Relaxed structures from a DFT study of an O vacancy holding one H in amorphous In-Zn oxide (In:Zn = 1:5)

They can include metastable forms and reference structures, such as a clean host or a free molecule. Learned potentials proposed many of the starting structures, and made any amorphous part.

A periodic cell (HIn12O77Zn60, charge +1), relaxed in r2SCAN:
150
Lattice="12.3083 0 0 0 12.3083 0 0 0 12.3083" pbc="T T T"
Zn 9.852 7.641 0.006
O 2.803 4.892 0.083
Zn 6.709 0.352 0.151
Zn 8.633 10.153 0.171
Zn 6.322 3.195 0.346
Zn 7.213 6.524 0.307
O 0.422 0.463 0.354
O 9.664 5.67 0.379
Zn 3.223 10.551 0.516
Zn 9.418 2.029 0.694
O 4.993 10.007 0.951
O 2.888 7.949 1.129
O 3.221 1.413 1.228
O 0.367 6.844 1.214
Zn 11.235 11.766 1.178
O 4.947 4.081 1.346
O 7.834 2.864 1.533
Zn 3.157 3.344 1.471
In 0.884 8.83 1.699
Zn 8.578 4.597 1.829
In 2.309 6.047 1.76
Zn 4.79 7.971 1.764
Zn 1.53 0.616 1.923
O 6.244 0.478 2.047
O 9.879 7.811 1.966
O 10.254 0.917 2.084
In 11.079 5.971 2.127
O 8.435 10.573 2.079
O 7.287 5.958 2.275
O 11.843 10.288 2.346
Zn 6.481 10.486 2.253
O 2.692 11.23 2.437
O 1.826 4.206 2.585
In 4.342 0.185 2.712
O 10.17 4.211 2.882
Zn 5.543 5.062 2.901
O 6.306 8.589 2.892
O 4.127 6.415 3.034
Zn 8.018 7.633 2.98
Zn 10.002 9.5 2.96
Zn 6.945 2.131 3.099
Zn 9.013 12.138 3.126
Zn 11.12 2.271 3.19
O 0.442 1 3.506
O 1.567 8.348 3.649
Zn 12.053 11.421 3.99
O 5.844 3.433 4.113
O 11.905 5.819 4.13
Zn 2.434 10.077 4.075
O 5.722 11.161 4.232
O 8.112 1.097 4.296
Zn 1.204 4.611 4.312
O 10.197 11.046 4.306
Zn 3.214 7.272 4.505
O 8.955 8.409 4.52
Zn 5.744 9.13 4.637
O 3.647 0.878 4.674
Zn 10.355 4.781 4.819
Zn 0.427 7.376 4.916
O 10.838 2.821 5.048
O 3.814 9.073 5.08
O 1.284 11.2 5.237
In 1.621 1.032 5.288
Zn 4.735 2.369 5.432
Zn 7.147 12.115 5.365
O 2.032 6.084 5.499
Zn 9.137 2.11 5.592
O 1.531 3.166 5.59
Zn 4.583 11.763 5.728
Zn 6.303 4.374 5.814
H 6.369 5.993 5.801
O 11.713 8.63 5.936
Zn 8.23 7.402 6.024
In 9.843 9.796 5.954
O 9.573 5.877 6.248
O 6.479 8.369 6.268
O 5.848 1.033 6.417
O 7.912 3.506 6.421
Zn 12.135 2.757 6.496
Zn 2.701 4.635 6.624
O 8.057 10.92 6.573
O 4.497 3.864 6.698
Zn 0.525 10.057 6.757
Zn 3.761 9.19 7.04
Zn 5.654 6.797 7.127
Zn 10.833 7.263 7.112
O 11.188 11.104 7.153
O 0.877 1.199 7.376
O 9.208 1.359 7.401
O 4.789 10.863 7.412
Zn 6.635 9.891 7.498
Zn 7.241 1.942 7.598
O 9.232 8.322 7.557
O 3.829 7.285 7.66
O 11.033 3.677 7.765
Zn 9.398 11.821 7.763
In 9.054 4.531 7.856
O 2.006 9.432 7.867
O 0.059 6.776 8.1
Zn 1.893 7.441 8.179
Zn 5.062 0.364 8.3
O 1.864 4.169 8.369
Zn 0.033 4.877 8.409
Zn 12.209 12.158 8.48
Zn 1.957 2.191 8.681
Zn 4.632 3.583 8.708
Zn 10.353 2.105 8.818
O 6.541 3.364 8.911
O 6.415 6.718 8.937
O 6.838 0.518 9.047
O 3.846 1.698 9.014
O 6.869 9.429 9.37
O 9.006 5.855 9.515
In 8.359 7.888 9.477
O 9.457 11.05 9.512
Zn 4.477 7.011 9.551
Zn 2.545 10.199 9.614
O 9.066 3.235 9.704
O 0.466 10.748 9.727
Zn 6.974 5.064 9.789
Zn 7.53 11.233 9.827
O 11.428 1.008 9.928
O 4.157 5.069 9.982
O 1.788 6.98 10.193
Zn 12.116 7.032 10.167
Zn 7.32 2.091 10.251
O 3.957 8.849 10.311
Zn 11.015 10.002 10.26
O 12.105 5.041 10.395
In 2.026 4.777 10.492
O 10.625 8.129 10.593
O 1.817 2.509 10.716
Zn 9.901 0.145 10.86
In 10.143 4.508 11.015
O 3.031 11.638 11.031
In 3.583 1.35 11.214
In 5.811 9.175 11.374
Zn 0.986 11.467 11.42
Zn 0.051 2.042 11.467
Zn 2.568 8.102 11.545
O 8.392 1.087 11.614
O 5.614 1.747 11.554
O 6.81 4.843 11.67
O 8.002 8.213 11.715
O 7.016 10.917 11.688
Zn 4.747 5.31 11.956
O 10.374 10.871 12.009
O 10.891 2.974 12.225
O 1.495 9.742 12.223
O 5.387 7.228 12.268

A periodic cell (HIn12O77Zn60, charge +1), relaxed in HSE06:
150
Lattice="12.3083 0 0 0 12.3083 0 0 0 12.3083" pbc="T T T"
O 2.788 4.898 0.073
Zn 6.696 0.348 0.153
Zn 8.623 10.162 0.178
Zn 7.193 6.524 0.296
O 0.418 0.457 0.355
Zn 6.313 3.197 0.359
O 9.687 5.657 0.367
Zn 3.234 10.556 0.523
Zn 9.409 2.026 0.697
O 5 9.993 0.942
O 2.878 7.941 1.135
O 3.214 1.423 1.236
O 0.364 6.85 1.234
Zn 11.234 11.76 1.177
O 4.932 4.087 1.339
O 7.832 2.871 1.537
Zn 3.144 3.354 1.465
In 2.304 6.046 1.745
In 0.886 8.826 1.697
Zn 8.584 4.606 1.814
Zn 4.789 7.966 1.756
Zn 1.528 0.617 1.919
O 9.873 7.802 1.959
O 6.218 0.486 2.052
O 10.255 0.917 2.085
In 11.076 5.983 2.13
O 8.428 10.571 2.086
O 7.286 5.961 2.261
O 11.849 10.28 2.34
Zn 6.469 10.479 2.269
O 2.713 11.244 2.44
O 1.819 4.224 2.575
In 4.328 0.219 2.714
O 10.172 4.234 2.876
Zn 5.541 5.064 2.891
O 6.299 8.584 2.901
O 4.116 6.412 3.022
Zn 8.014 7.639 2.973
Zn 10.003 9.492 2.958
Zn 6.96 2.128 3.105
Zn 9.031 12.13 3.135
Zn 11.121 2.271 3.191
O 0.448 0.996 3.512
O 1.562 8.363 3.643
Zn 12.06 11.413 3.985
O 5.851 3.434 4.116
O 11.906 5.826 4.122
Zn 2.439 10.08 4.07
O 5.732 11.16 4.238
O 8.123 1.091 4.301
Zn 1.209 4.618 4.306
O 10.208 11.031 4.309
Zn 3.207 7.274 4.488
O 8.962 8.407 4.521
Zn 5.74 9.13 4.644
O 3.643 0.885 4.675
Zn 10.364 4.791 4.814
Zn 0.429 7.378 4.906
O 10.831 2.827 5.041
O 3.81 9.071 5.078
O 1.291 11.207 5.234
In 1.621 1.031 5.283
Zn 4.742 2.372 5.431
Zn 7.155 12.114 5.369
O 2.039 6.078 5.49
Zn 9.137 2.115 5.603
O 1.527 3.156 5.576
Zn 4.595 11.769 5.721
Zn 6.313 4.366 5.82
H 6.386 5.995 5.814
O 11.71 8.625 5.937
Zn 8.24 7.409 6.028
In 9.848 9.79 5.951
O 9.582 5.88 6.254
O 6.48 8.365 6.271
O 5.854 1.033 6.417
O 7.927 3.517 6.441
Zn 12.133 2.752 6.486
Zn 2.7 4.623 6.617
O 8.068 10.91 6.568
O 4.499 3.861 6.699
Zn 0.523 10.056 6.746
Zn 3.75 9.194 7.036
Zn 5.65 6.812 7.144
Zn 10.831 7.273 7.127
O 11.184 11.095 7.154
O 0.882 1.194 7.362
O 9.208 1.356 7.405
O 4.791 10.863 7.403
Zn 6.64 9.889 7.496
Zn 7.248 1.946 7.608
O 9.228 8.326 7.567
O 3.826 7.294 7.672
O 11.044 3.683 7.758
Zn 9.397 11.814 7.756
In 9.079 4.542 7.852
O 2.003 9.442 7.87
O 0.059 6.775 8.107
Zn 1.89 7.459 8.203
Zn 5.071 0.36 8.295
O 1.866 4.163 8.368
Zn 0.042 4.879 8.415
Zn 12.2 12.158 8.481
Zn 1.962 2.188 8.674
Zn 4.634 3.576 8.709
Zn 10.343 2.122 8.816
O 6.538 3.351 8.922
O 6.416 6.708 8.949
O 6.839 0.506 9.048
O 3.845 1.686 9.016
O 6.869 9.423 9.373
O 9.006 5.862 9.5
In 8.336 7.875 9.47
O 9.455 11.063 9.513
Zn 4.479 7.008 9.554
Zn 2.54 10.204 9.622
O 9.069 3.262 9.7
O 0.464 10.755 9.734
Zn 6.994 5.048 9.793
Zn 7.534 11.223 9.839
O 11.419 1.017 9.914
O 4.148 5.062 9.983
O 1.794 6.971 10.201
Zn 12.119 7.022 10.169
Zn 7.302 2.074 10.255
O 3.956 8.859 10.321
Zn 11.003 10.002 10.265
O 12.111 5.031 10.397
In 2.03 4.774 10.485
O 10.643 8.13 10.601
O 1.826 2.506 10.719
Zn 9.9 0.15 10.857
In 10.157 4.5 11.013
O 3.032 11.651 11.044
In 3.579 1.351 11.206
In 5.808 9.175 11.372
Zn 0.995 11.458 11.428
Zn 0.051 2.031 11.462
O 8.382 1.086 11.615
O 5.595 1.745 11.567
Zn 2.576 8.1 11.55
O 6.802 4.837 11.672
O 8.001 8.203 11.703
O 7.003 10.911 11.692
Zn 4.741 5.304 11.95
O 10.362 10.879 12.01
O 10.881 2.96 12.208
O 5.375 7.233 12.249
O 1.508 9.741 12.237
Zn 9.845 7.62 12.3

A periodic cell (HIn12O77Zn60, charge -1), relaxed in r2SCAN:
150
Lattice="12.3083 0 0 0 12.3083 0 0 0 12.3083" pbc="T T T"
O 2.918 4.842 0.017
Zn 9.915 7.66 0.023
O 1.442 9.737 0.003
O 0.537 0.363 0.205
Zn 6.677 0.397 0.171
Zn 7.327 6.497 0.249
Zn 8.636 10.147 0.178
Zn 6.382 3.222 0.366
O 9.661 5.697 0.406
Zn 9.443 2.093 0.776
O 0.509 6.671 0.859
O 4.979 10.039 0.902
O 3.015 8.005 1.036
Zn 3.085 10.095 1.03
Zn 11.307 11.792 1.085
O 3.237 1.401 1.264
O 4.99 4.065 1.362
Zn 3.188 3.335 1.451
O 7.854 2.945 1.624
In 2.404 6.09 1.613
In 0.402 8.689 1.557
Zn 4.878 7.904 1.722
Zn 1.533 0.53 1.845
O 10.609 7.933 1.813
In 11.336 5.723 1.9
O 6.244 0.417 2.098
O 10.223 0.828 2.067
Zn 8.652 4.65 2.093
O 8.4 10.446 2.108
Zn 6.444 10.534 2.146
O 7.275 6.034 2.208
O 11.832 10.411 2.352
O 1.868 4.286 2.51
O 10.441 3.951 2.558
O 2.692 11.261 2.564
In 4.325 0.239 2.846
Zn 5.556 5.024 2.92
O 4.17 6.407 2.953
O 6.148 8.727 2.992
Zn 9.964 9.388 2.954
Zn 11.209 2.194 3.128
Zn 8.996 12.059 3.124
Zn 6.968 2.143 3.153
Zn 7.662 7.611 3.205
O 0.429 0.938 3.436
O 1.365 8.27 3.417
O 11.931 5.741 3.953
Zn 2.13 10.015 4.014
Zn 11.908 11.419 4.034
H 8.812 5.293 4.105
O 5.949 3.522 4.181
O 8.1 1.039 4.309
Zn 1.308 4.567 4.299
Zn 3.072 7.258 4.277
O 10.069 10.883 4.332
O 5.532 11.295 4.404
O 8.938 8.18 4.481
Zn 10.406 4.697 4.626
Zn 5.493 9.319 4.679
O 3.634 1.027 4.768
Zn 0.309 7.321 4.825
O 3.557 9.033 4.892
O 10.804 2.773 4.996
O 1.158 11.205 5.242
In 1.57 1.015 5.261
O 1.978 6.109 5.373
Zn 8.476 6.438 5.401
Zn 7.067 12.161 5.432
Zn 4.75 2.566 5.507
O 1.458 3.092 5.502
Zn 9.117 2.111 5.586
Zn 6.473 4.662 5.832
O 11.686 8.598 5.902
Zn 4.47 11.93 5.949
In 9.672 9.637 5.984
Zn 12.128 2.804 6.448
O 10.021 5.728 6.385
O 5.84 1.161 6.47
O 7.984 3.547 6.455
O 5.736 8.646 6.492
O 7.917 10.878 6.603
O 4.619 4.144 6.658
Zn 3.726 8.737 6.808
Zn 0.483 10.027 6.781
Zn 2.953 5.256 6.856
Zn 6.545 6.949 6.912
O 11.11 11.047 7.113
Zn 10.832 7.323 7.203
O 0.884 1.181 7.385
O 9.196 1.326 7.384
Zn 7.273 2.025 7.619
O 9.172 8.282 7.56
Zn 6.435 10.033 7.638
O 3.484 6.994 7.686
O 2.136 9.494 7.744
O 4.604 11.107 7.694
Zn 9.364 11.771 7.72
O 11.144 3.586 7.86
In 9.189 4.51 7.891
O 0.025 6.847 8.222
O 1.916 4.284 8.327
Zn 5.08 0.59 8.415
Zn 0.064 4.935 8.384
Zn 1.767 7.673 8.414
Zn 12.212 12.119 8.445
Zn 1.961 2.293 8.589
Zn 4.687 3.741 8.647
Zn 10.364 2.03 8.803
O 6.576 3.414 8.933
O 6.515 6.803 8.864
O 3.865 1.94 8.986
O 6.87 0.598 9.1
Zn 3.224 10.448 9.143
Zn 4.577 7.024 9.307
O 6.889 9.474 9.439
In 8.44 7.942 9.505
O 9.401 11.099 9.516
O 9.03 5.848 9.557
O 0.346 10.664 9.632
O 9.107 3.208 9.7
Zn 7.035 5.129 9.738
O 11.415 0.952 9.926
Zn 7.509 11.297 9.882
O 4.219 5.163 9.952
O 4.047 8.839 10.172
Zn 10.963 10.039 10.234
Zn 7.359 2.162 10.288
O 1.737 7.022 10.309
Zn 12.078 7.011 10.281
O 12.107 5.03 10.402
In 2.063 4.83 10.456
O 10.578 8.15 10.56
O 3.058 11.761 10.592
O 1.813 2.559 10.67
Zn 9.874 0.178 10.888
In 10.153 4.488 11.03
In 3.566 1.396 11.159
Zn 1.205 11.349 11.2
Zn 0.081 1.975 11.402
Zn 2.595 8.281 11.441
In 5.799 9.193 11.361
O 5.598 1.783 11.581
O 6.848 4.834 11.623
O 8.383 1.147 11.686
O 7.012 10.947 11.745
O 8.077 8.237 11.763
Zn 4.823 5.334 11.889
O 10.34 10.874 12
O 10.917 2.917 12.166
O 5.499 7.236 12.251

A periodic cell (HIn12O77Zn60, charge -1), relaxed in HSE06:
150
Lattice="12.3083 0 0 0 12.3083 0 0 0 12.3083" pbc="T T T"
O 2.905 4.844 0.008
Zn 9.921 7.643 0.009
O 1.446 9.728 0.021
O 0.537 0.359 0.213
Zn 6.658 0.393 0.169
Zn 7.317 6.498 0.242
Zn 8.628 10.149 0.18
Zn 6.374 3.225 0.371
O 9.688 5.686 0.394
Zn 9.435 2.084 0.773
O 0.514 6.676 0.885
O 4.985 10.014 0.893
O 3.017 7.994 1.036
Zn 3.093 10.079 1.047
Zn 11.305 11.786 1.087
O 3.239 1.406 1.299
O 4.982 4.081 1.346
Zn 3.187 3.339 1.452
O 7.849 2.944 1.625
In 2.408 6.086 1.599
In 0.401 8.687 1.563
Zn 4.883 7.899 1.714
Zn 1.539 0.53 1.848
O 10.615 7.934 1.802
In 11.338 5.738 1.907
O 6.219 0.41 2.102
O 10.222 0.828 2.069
Zn 8.662 4.649 2.067
O 8.397 10.441 2.111
Zn 6.439 10.526 2.142
O 7.287 6.04 2.202
O 11.831 10.404 2.352
O 10.455 3.966 2.541
O 1.881 4.303 2.51
O 2.709 11.259 2.568
In 4.315 0.248 2.858
Zn 5.56 5.026 2.905
O 4.167 6.406 2.942
O 6.139 8.729 3.001
Zn 9.969 9.387 2.954
Zn 11.208 2.199 3.123
Zn 9.008 12.051 3.131
Zn 6.974 2.134 3.153
Zn 7.655 7.621 3.202
O 0.43 0.935 3.439
O 1.364 8.283 3.414
O 11.929 5.745 3.949
Zn 2.136 10.019 4.019
Zn 11.91 11.419 4.028
H 8.803 5.288 4.105
O 5.945 3.518 4.173
O 8.1 1.031 4.311
Zn 1.314 4.572 4.296
Zn 3.07 7.26 4.261
O 10.075 10.876 4.341
O 5.523 11.301 4.415
O 8.937 8.186 4.479
Zn 10.409 4.7 4.62
Zn 5.48 9.327 4.684
O 3.623 1.028 4.772
Zn 0.317 7.322 4.817
O 3.55 9.027 4.899
O 10.791 2.775 4.987
O 1.16 11.214 5.24
In 1.565 1.017 5.255
O 1.987 6.111 5.367
Zn 8.5 6.454 5.412
Zn 7.064 12.159 5.436
Zn 4.751 2.568 5.505
O 1.438 3.08 5.486
Zn 9.113 2.109 5.591
Zn 6.48 4.645 5.829
O 11.683 8.594 5.899
In 9.677 9.635 5.985
Zn 4.471 11.939 5.954
Zn 12.113 2.789 6.439
O 10.033 5.733 6.389
O 5.842 1.165 6.472
O 7.999 3.555 6.468
O 5.727 8.656 6.499
O 7.923 10.871 6.6
O 4.618 4.143 6.66
Zn 3.717 8.737 6.811
Zn 0.479 10.026 6.769
Zn 2.96 5.264 6.856
Zn 6.528 6.96 6.931
O 11.105 11.04 7.118
Zn 10.835 7.332 7.208
O 0.884 1.181 7.374
O 9.196 1.323 7.385
Zn 7.281 2.031 7.625
O 9.178 8.294 7.568
Zn 6.439 10.032 7.643
O 3.487 6.996 7.692
O 4.602 11.116 7.699
Zn 9.359 11.767 7.718
O 2.13 9.496 7.751
O 11.147 3.595 7.851
In 9.205 4.521 7.885
O 0.031 6.845 8.22
O 1.92 4.285 8.334
Zn 5.093 0.594 8.412
Zn 0.072 4.934 8.389
Zn 1.772 7.674 8.423
Zn 12.201 12.122 8.451
Zn 1.963 2.296 8.582
Zn 4.689 3.736 8.649
Zn 10.355 2.051 8.799
O 6.575 3.409 8.937
O 6.518 6.801 8.881
O 3.864 1.933 8.982
O 6.874 0.591 9.103
Zn 3.231 10.453 9.146
Zn 4.577 7.017 9.315
O 6.895 9.47 9.447
O 9.035 5.852 9.542
In 8.436 7.936 9.502
O 9.398 11.113 9.519
O 0.339 10.677 9.646
O 9.106 3.232 9.696
Zn 7.052 5.12 9.742
O 11.404 0.966 9.914
Zn 7.513 11.293 9.9
O 4.213 5.157 9.954
O 4.048 8.842 10.181
Zn 10.953 10.044 10.237
Zn 7.355 2.154 10.286
O 1.739 7.014 10.311
Zn 12.078 7.004 10.264
O 12.109 5.024 10.402
In 2.066 4.83 10.452
O 10.583 8.15 10.552
O 3.06 11.772 10.598
O 1.823 2.557 10.674
Zn 9.874 0.183 10.887
In 10.166 4.48 11.027
In 3.566 1.398 11.135
Zn 1.212 11.338 11.213
Zn 0.083 1.962 11.399
Zn 2.592 8.274 11.445
In 5.797 9.188 11.357
O 5.575 1.782 11.59
O 6.85 4.83 11.624
O 8.368 1.145 11.685
O 8.087 8.23 11.758
O 6.997 10.938 11.752
Zn 4.82 5.331 11.885
O 10.328 10.884 12.001
O 10.902 2.9 12.146
O 5.5 7.24 12.237

A periodic cell (HIn12O77Zn60, charge +1), relaxed in r2SCAN:
150
Lattice="12.3083 0 0 0 12.3083 0 0 0 12.3083" pbc="T T T"
O 2.82 4.9 0.098
Zn 6.704 0.358 0.152
Zn 8.627 10.157 0.168
Zn 6.314 3.21 0.348
Zn 7.228 6.526 0.297
O 0.426 0.454 0.355
O 9.639 5.683 0.377
Zn 3.217 10.546 0.528
Zn 9.417 2.022 0.694
O 4.993 10.014 0.947
O 2.89 7.955 1.121
O 3.225 1.417 1.235
O 0.369 6.842 1.203
Zn 11.239 11.758 1.179
O 4.96 4.087 1.383
O 7.839 2.875 1.519
Zn 3.17 3.35 1.477
In 0.878 8.83 1.694
Zn 8.581 4.602 1.836
In 2.309 6.058 1.77
Zn 4.786 7.987 1.768
Zn 1.535 0.609 1.924
O 6.244 0.502 2.049
O 9.883 7.824 1.956
O 10.256 0.911 2.083
In 11.07 5.979 2.11
O 8.433 10.572 2.08
Zn 6.478 10.491 2.245
O 7.301 5.971 2.275
O 11.851 10.295 2.357
O 2.701 11.241 2.448
O 1.826 4.204 2.575
In 4.349 0.198 2.736
O 10.182 4.2 2.87
Zn 5.551 5.116 2.908
O 6.304 8.602 2.893
O 4.111 6.432 3.042
Zn 8.015 7.647 2.987
Zn 10.009 9.5 2.963
Zn 6.977 2.145 3.09
Zn 9.018 12.129 3.129
Zn 11.134 2.263 3.181
O 0.455 1.003 3.509
O 1.565 8.35 3.64
Zn 12.057 11.426 4.008
O 11.896 5.833 4.101
Zn 2.431 10.077 4.078
O 5.992 3.544 4.162
O 5.698 11.181 4.239
O 8.107 1.084 4.296
Zn 1.165 4.608 4.279
O 10.198 11.037 4.312
Zn 3.216 7.269 4.534
O 8.955 8.385 4.532
Zn 5.729 9.136 4.634
O 3.691 0.976 4.683
Zn 10.378 4.761 4.805
Zn 0.413 7.387 4.899
O 10.839 2.8 5.039
O 3.803 9.073 5.074
O 1.301 11.222 5.244
In 1.651 1.06 5.284
Zn 4.927 2.454 5.398
Zn 7.144 12.104 5.368
O 1.989 6.089 5.486
Zn 9.148 2.084 5.589
O 1.453 3.185 5.589
Zn 6.749 4.771 5.587
Zn 4.571 11.816 5.738
O 11.72 8.638 5.938
Zn 8.195 7.337 6.009
In 9.831 9.774 5.956
O 9.629 5.858 6.237
O 6.444 8.351 6.257
O 5.864 1.065 6.426
O 7.976 3.517 6.388
Zn 12.088 2.704 6.519
H 4.817 4.571 6.615
O 8.045 10.906 6.572
Zn 2.429 4.646 6.681
O 4.244 3.791 6.784
Zn 0.539 10.059 6.76
Zn 5.754 6.661 7.009
Zn 3.801 9.158 7.037
Zn 10.846 7.262 7.106
O 11.184 11.095 7.152
O 0.882 1.192 7.379
O 9.193 1.35 7.407
O 4.782 10.878 7.4
O 9.217 8.29 7.533
Zn 6.622 9.861 7.488
Zn 7.241 1.979 7.59
O 3.864 7.24 7.605
O 11.022 3.647 7.796
Zn 9.388 11.808 7.756
In 9.07 4.543 7.853
O 2.03 9.416 7.856
O 0.072 6.767 8.1
Zn 1.923 7.427 8.173
Zn 5.062 0.356 8.317
O 1.788 4.137 8.436
Zn 12.275 4.881 8.464
Zn 12.198 12.152 8.475
Zn 1.919 2.162 8.732
Zn 10.315 2.088 8.846
O 6.509 3.365 8.892
Zn 4.596 3.525 8.878
O 6.434 6.726 8.921
O 6.835 0.529 9.048
O 3.822 1.673 9.043
O 6.865 9.44 9.364
O 9.018 5.854 9.514
Zn 4.517 7.013 9.477
In 8.346 7.885 9.459
O 9.452 11.05 9.511
Zn 2.556 10.191 9.601
O 9.031 3.236 9.713
O 0.471 10.742 9.716
Zn 6.974 5.067 9.768
Zn 7.523 11.238 9.823
O 11.425 1.003 9.932
O 4.134 5.081 9.995
O 1.786 6.984 10.192
Zn 12.123 7.059 10.169
Zn 7.313 2.092 10.25
O 3.967 8.836 10.292
Zn 11.013 10.006 10.252
O 12.085 5.069 10.439
In 2 4.792 10.527
O 10.622 8.137 10.583
O 1.813 2.506 10.753
Zn 9.895 0.137 10.865
In 10.119 4.512 11.021
O 3.031 11.625 11.034
In 3.571 1.332 11.254
In 5.811 9.174 11.368
Zn 0.985 11.459 11.412
Zn 0.041 2.036 11.482
Zn 2.586 8.103 11.536
O 8.389 1.084 11.616
O 5.607 1.761 11.554
O 6.792 4.849 11.653
O 8.001 8.22 11.704
O 7.01 10.923 11.688
Zn 4.748 5.337 11.961
O 10.374 10.866 12.011
O 10.88 2.977 12.221
O 1.493 9.741 12.222
O 5.399 7.236 12.288
Zn 9.852 7.658 12.304

A periodic cell (HIn12O77Zn60, charge +1), relaxed in HSE06:
150
Lattice="12.3083 0 0 0 12.3083 0 0 0 12.3083" pbc="T T T"
O 2.801 4.907 0.087
Zn 6.692 0.358 0.151
Zn 8.619 10.167 0.174
Zn 7.205 6.528 0.287
O 0.425 0.451 0.357
Zn 6.306 3.212 0.358
O 9.663 5.67 0.368
Zn 3.229 10.553 0.534
Zn 9.409 2.02 0.696
O 4.999 9.999 0.939
O 2.88 7.947 1.127
O 3.223 1.427 1.24
O 0.364 6.849 1.225
Zn 11.24 11.754 1.178
O 4.943 4.095 1.369
O 7.836 2.881 1.522
Zn 3.155 3.36 1.469
In 0.882 8.825 1.691
Zn 8.584 4.611 1.819
In 2.304 6.057 1.755
Zn 4.784 7.983 1.76
Zn 1.537 0.611 1.921
O 9.876 7.814 1.953
O 6.222 0.504 2.052
O 10.258 0.912 2.084
In 11.066 5.989 2.115
O 8.428 10.569 2.087
O 7.297 5.975 2.262
O 11.857 10.286 2.349
Zn 6.469 10.485 2.259
O 2.723 11.255 2.451
O 1.819 4.223 2.566
In 4.339 0.226 2.74
O 10.179 4.224 2.865
Zn 5.545 5.112 2.896
O 6.295 8.599 2.901
O 4.1 6.428 3.03
Zn 8.01 7.653 2.982
Zn 10.011 9.492 2.961
Zn 6.994 2.137 3.094
Zn 9.038 12.121 3.135
Zn 11.137 2.263 3.182
O 0.463 1 3.514
O 1.56 8.364 3.635
Zn 12.067 11.42 4
O 11.895 5.838 4.095
Zn 2.436 10.08 4.074
O 5.991 3.534 4.157
O 5.703 11.182 4.242
O 8.12 1.075 4.3
Zn 1.172 4.617 4.275
O 10.212 11.023 4.315
Zn 3.209 7.268 4.519
O 8.961 8.389 4.532
Zn 5.724 9.135 4.642
O 3.683 0.975 4.684
Zn 10.385 4.77 4.803
Zn 0.414 7.389 4.889
O 10.838 2.806 5.032
O 3.799 9.07 5.074
O 1.308 11.228 5.241
In 1.65 1.057 5.28
Zn 4.925 2.451 5.399
Zn 7.149 12.104 5.371
O 1.993 6.084 5.481
Zn 9.156 2.081 5.599
O 1.453 3.176 5.576
Zn 6.762 4.753 5.583
Zn 4.581 11.818 5.734
O 11.715 8.632 5.938
Zn 8.207 7.358 6.017
In 9.837 9.771 5.953
O 9.631 5.863 6.243
O 6.446 8.353 6.263
O 5.867 1.064 6.424
O 7.997 3.517 6.403
Zn 12.091 2.706 6.511
H 4.819 4.555 6.622
O 8.057 10.897 6.566
Zn 2.433 4.631 6.67
Zn 0.536 10.057 6.748
O 4.245 3.783 6.785
Zn 5.744 6.675 7.022
Zn 3.788 9.162 7.035
Zn 10.842 7.272 7.12
O 11.182 11.086 7.154
O 0.887 1.19 7.366
O 9.198 1.343 7.411
O 4.782 10.88 7.396
O 9.215 8.3 7.547
Zn 6.626 9.864 7.489
Zn 7.25 1.979 7.595
O 3.857 7.249 7.621
O 11.028 3.657 7.787
In 9.087 4.553 7.847
Zn 9.388 11.799 7.752
O 2.024 9.426 7.861
O 0.069 6.767 8.108
Zn 1.917 7.445 8.196
Zn 5.072 0.355 8.315
O 1.79 4.136 8.434
Zn 12.283 4.882 8.47
Zn 12.191 12.154 8.477
Zn 1.926 2.162 8.726
Zn 10.308 2.107 8.84
O 6.51 3.358 8.898
Zn 4.601 3.515 8.885
O 6.434 6.721 8.935
O 6.839 0.52 9.048
O 3.823 1.664 9.05
O 6.864 9.436 9.37
O 9.019 5.859 9.5
Zn 4.518 7.011 9.481
In 8.319 7.872 9.453
O 9.452 11.062 9.515
Zn 2.55 10.197 9.609
O 9.034 3.26 9.709
O 0.469 10.752 9.725
Zn 6.989 5.056 9.772
Zn 7.528 11.232 9.837
O 11.418 1.014 9.918
O 4.127 5.072 9.996
Zn 7.306 2.08 10.25
O 1.792 6.975 10.201
Zn 12.126 7.046 10.171
O 3.965 8.848 10.302
Zn 11.003 10.006 10.258
O 12.089 5.057 10.44
In 2.004 4.79 10.519
O 10.643 8.139 10.598
O 1.823 2.505 10.755
Zn 9.898 0.142 10.862
In 10.131 4.505 11.019
O 3.034 11.64 11.05
In 3.567 1.335 11.252
In 5.808 9.175 11.367
Zn 0.995 11.452 11.422
Zn 0.041 2.027 11.477
Zn 2.593 8.101 11.541
O 8.382 1.082 11.616
O 5.591 1.761 11.562
O 6.786 4.845 11.655
O 8 8.211 11.693
O 6.999 10.917 11.693
Zn 4.74 5.332 11.957
O 10.364 10.875 12.012
O 10.871 2.965 12.205
O 1.507 9.74 12.236
O 5.385 7.242 12.268
Zn 9.842 7.636 12.293
